Simulation summary

Calculations on Cs₂KPa₃S₈ (Cm) with DFT-HSE06 yield a maximum absolute site-projected moment within Pa spheres of 0.91 μB.
With DFT-r2SCAN, we obtain for ScMgCuGa (F-43m) a calculated E_g of 0.0 eV.